Simulation summary

We ran rev-vdW-DF2 on the band of the torsion of OH bonded to Hf (one mode per cell) at the reacting site before the step O-H* + O-Hf(OH)3* → (O)2Hf(OH)2* + H2O (earlier: HfCl4 binds at O-H and loses Cl as HCl, then H2O replaces the grafted group's Cl with OH, releasing HCl (three times)) on hydroxyl-covered (0001) face of alpha-Al2O3 with 15.3 bridged OH groups/nm² (1.4 nm² cell) (remark: such values missed their lab check in r2SCAN+rVV10; less sure, as it couples to atoms that were held) and found that its harmonic frequency ω is 327 1/cm.
When the band of the rock of CH3 bonded to Si (mixed with the bend of OH bonded to Si; the highest in wavenumber of 3 such; 4 modes per cell) at the reacting site after the step O-H* + SiMe3(NMe2) → O-SiMe3* + HNMe2 on alpha-cristobalite SiO2 (101) surface carrying 4.9 × 10¹⁴ single silanols/cm² (1.6 nm² cell) is calculated with r2SCAN+rVV10 (remark: such values missed their lab check in r2SCAN+rVV10; the product may have lower forms), the intensity-weighted average harmonic wavenumber is 874 1/cm and the harmonic wavenumber ν̃ of the deuterated analogue (D instead of H) is 759 1/cm.
We ran HSE06 at r2SCAN's lattice on the Ge_Y–H_i pair in C-type Y2O3 (charge +2, C1 symmetry, local vibrational mode: the 3rd highest of 3 found about its light atoms, a bend or wag of H across its bond to O) and found that its harmonic frequency ω is 931 1/cm.
We ran RPBE at r2SCAN's lattice on the Al_Hf–Si_Hf pair in polar orthorhombic HfO2 [No. 29] (charge -1, C1 symmetry, local vibrational mode: the 2nd highest of 3, mainly a stretch of O-Si) (remark: its lab check passed, but had no case like this) and found that its harmonic frequency ω is 863 1/cm.
We ran rev-vdW-DF2 on the band of the antisymmetric N-H stretch of hydrogen-bonded NH2 bonded to Si (one mode per cell) at the reacting site before the step N-H* + HfCl4 → N-HfCl3* + HCl on amorphous Si3N4 with 4.3 NH2 and 4.3 NH per nm² (1.2 nm² cell) (remark: such values missed their lab check in r2SCAN+rVV10; one small patch, and a learned potential made the glass) and found that its harmonic frequency ω is 3533 1/cm.
We ran r2SCAN+rVV10 on the band of the O-C stretch of CH3 bonded to O (one mode per cell) at the reacting site before the step OMe* + H* → MeOH (earlier: MeOH dissociates at a bond to H) on adsorbate-free Mo(110) (1.1 nm² cell) (remark: such values missed their lab check in r2SCAN+rVV10) and found that its harmonic frequency ω is 1010 1/cm and its harmonic wavenumber ν̃ of the deuterated analogue (D instead of H) is 996 1/cm.
When the band of the Ga-O stretch of OH bonded to Ga and Ti (one mode per cell) at the reacting site after the step O-H* + TiCl4 → O-TiCl3* + HCl on OH-terminated amorphous InGaZnO4 (6.9 OH nm⁻²) (1.2 nm² cell) is calculated with r2SCAN+rVV10 (remark: such values missed their lab check in r2SCAN+rVV10; one small patch, and a learned potential made the glass; the product may have lower forms), the harmonic frequency ω is 495 1/cm.
When the B_Ga–Mn_Ga pair in wurtzite GaN (charge +1, C1 symmetry, local vibrational mode: the highest of 10) is calculated with HSE06 at r2SCAN's lattice (remark: may lie within the host's longitudinal optical band), the harmonic frequency ω is 780 1/cm.
We ran r2SCAN+rVV10 on the band of the O-H stretch of OH bonded to Si (5 modes per cell) at the reacting site before the step O-H* + MoO2Cl2 → O-MoO2Cl* + HCl on silicon (111) surface terminated with one OH group per outermost atom (1.2 nm² cell) (remark: an idealized termination) and found that its intensity-weighted average harmonic wavenumber is 3768 1/cm, its anharmonic frequency (Morse estimate) is 3579 1/cm and its harmonic wavenumber ν̃ of the deuterated analogue (D instead of H) is 2743 1/cm.
When the B_Al–Y_Al pair in w-AlN (charge -1, Cs symmetry, local vibrational mode: the 2nd highest of 3, mostly of atoms other than the defect's B, in a phonon gap) is calculated with HSE06 at r2SCAN's lattice (remark: its lab check passed, but had no case like this), the harmonic frequency ω is 606 1/cm.
When Mg on Ga's site next to S on As's site in zinc-blende GaAs [F-43m] (charge 0, C3v symmetry, local vibrational mode: the highest of 2, shared by the defect's Mg and S) is calculated with HSE06 at r2SCAN's lattice, the ω_harm (64-site cell, 1 k-point) is 327 1/cm.
When the band of the Ru-C stretch of CH2 bonded to C and Ru (mixed with the skeletal bend at C bonded to three C and Ru; the lower in wavenumber of 2 such; one mode per cell) at the reacting site after the step Ru(dmbd)(CO)3 → Ru(dmbd)(CO)2* + CO* (dmbd = 2,3-dimethylbutadiene) on bare Al(111) (1.1 nm² cell) is calculated with r2SCAN+rVV10 (remark: such values missed their lab check in r2SCAN+rVV10; the product may have lower forms), the harmonic frequency ω is 318 1/cm and the harmonic wavenumber ν̃ of the deuterated analogue (D instead of H) is 301 1/cm.